Computed values

thermal ALD of TiSi2 on Si-terminated C54-TiSi2(111) from Ti(N(CH3)2)3Cp, then SiH3Cl, doses: 10 Pa for 2 s then 100 Pa for 10 s, with 5 s purges
functional: a mean-field microkinetic model on rev-vdW-DF2 (worse than guessing on published processes)
remark: this model missed its lab check; the model has no sink for the precursor's carbon, so any that stays limits growth; saturation is unsure, as dense layers rebuild the surface; no growth of TiSi2, with solid SiC favoured; that may be false, as this functional puts deposition too far uphill
net Si loading per cycle at T = 100 °C: 0.00 atoms/nm²
net Ti loading per cycle at T = 100 °C: 0.00 atoms/nm²
net Si loading per cycle at T = 200 °C: 0.00 atoms/nm²
net Ti loading per cycle at T = 200 °C: 0.00 atoms/nm²
net Si loading per cycle at T = 300 °C: 0.00 atoms/nm²
net Ti loading per cycle at T = 300 °C: 0.00 atoms/nm²

thermal ALD of WSi2 on Si-terminated tetragonal WSi2(112) from WF6, then Si3H8, doses: 10 Pa for 2 s then 100 Pa for 10 s, with 5 s purges
functional: a mean-field microkinetic model on optB88-vdW//rev-vdW-DF2 (worse than guessing on published processes)
remark: this model missed its lab check; some by-products' volatility is assumed; saturation is unsure, as dense layers rebuild the surface; self-limited growth
net Si loading per cycle at T = 300 °C: 27 atoms/nm²
net W loading per cycle at T = 300 °C: 13 atoms/nm²

TaSi2 film grown by thermal ALD from successive TaBr5, SiCl4 and H2 exposures, in that order, on Si-terminated TaSi2(10-12), doses: 10 Pa for 2 s then 100 Pa for 10 s then 100 Pa for 10 s, with 5 s purges
functional: a mean-field microkinetic model on optB88-vdW//rev-vdW-DF2 (worse than guessing on published processes)
remark: this model missed its lab check; some by-products' volatility is assumed; no growth of TaSi2; that may be false, as this functional puts deposition too far uphill
net Si loading per cycle at T = 300 °C: -0.21 atoms/nm²
net Ta loading per cycle at T = 300 °C: -0.11 atoms/nm²

thermal ALD of TiSi on Si-terminated TiSi(210) (axes b < c < a) from TiCl4, then SiH2Cl2, doses: 10 Pa for 2 s then 100 Pa for 10 s, with 5 s purges
functional: a mean-field microkinetic model on RPBE//rev-vdW-DF2 (worse than guessing on published processes)
remark: this model missed its lab check; no growth of TiSi; that may be false, as this functional puts deposition too far uphill
net Si loading per cycle at T = 100 °C: 0.00 atoms/nm²
net Ti loading per cycle at T = 100 °C: 0.00 atoms/nm²
net Si loading per cycle at T = 200 °C: 0.00 atoms/nm²
net Ti loading per cycle at T = 200 °C: 0.00 atoms/nm²
net Si loading per cycle at T = 300 °C: 0.00 atoms/nm²
net Ti loading per cycle at T = 300 °C: 0.00 atoms/nm²